Calculated properties

We ran PET-OMat-S (machine-learned potential) on ScCu2Al3 (space group P6/mmm) (remark: without LO-TO splitting) and found that its highest zone-center phonon frequency is 487 cm⁻¹.

We ran SevenNet-0 (machine-learned potential) on La2NiCuGe4 (space group Amm2) (remark: without LO-TO splitting) and found that its highest zone-center phonon frequency is 238 cm⁻¹.

We ran MACE-MPA-0+D3(BJ) (machine-learned potential) on monoclinic ordered In0.6Al0.4P0.2Sb0.8 (space group C2) (remark: without LO-TO splitting) and found that its highest zone-center phonon frequency is 407 cm⁻¹.

We ran PET-OMat-S (machine-learned potential) on orthorhombic Hf2ZrMoN2 (space group Amm2) (remark: without LO-TO splitting) and found that its highest zone-center phonon frequency is 593 cm⁻¹.

We ran PBEsol+SOC on tetragonal MgTaIr2 (space group P4/mmm) (remark: without LO-TO splitting) and found that its highest zone-center phonon frequency is 350 cm⁻¹.

We ran SevenNet-l3i5 (machine-learned potential) on monoclinic NiPd2CuSn4 (space group C2/m) (remark: without LO-TO splitting) and found that its highest zone-center phonon frequency is 215 cm⁻¹.

When trigonal PbGe2SSe2 (space group P3m1) is calculated with PET-MAD-S 1.6 (machine-learned potential) (remark: without LO-TO splitting), the highest zone-center phonon frequency is 249 cm⁻¹.

We ran PET-OMat-S (machine-learned potential) on Mo3Ni5 (space group Pmm2) (remark: without LO-TO splitting) and found that its highest zone-center phonon frequency is 254 cm⁻¹.

We ran vdW-DF2 on rhombohedral CdGaBiSe (space group R3m) (remark: without LO-TO splitting) and found that its highest zone-center phonon frequency is 180 cm⁻¹.

We ran PBEsol on CaAg6Pb2 (space group P4/mmm) (remark: without LO-TO splitting) and found that its highest zone-center phonon frequency is 161 cm⁻¹.

When rhombohedral Mg7S5SeTe (space group R3m) is calculated with PET-OMat-S (machine-learned potential) (remark: without LO-TO splitting), the highest zone-center phonon frequency is 380 cm⁻¹.

When orthorhombic ZrSc2Pt3Cd3 (space group Amm2) is calculated with PET-OMAD-S (machine-learned potential) (remark: without LO-TO splitting), the highest zone-center phonon frequency is 212 cm⁻¹.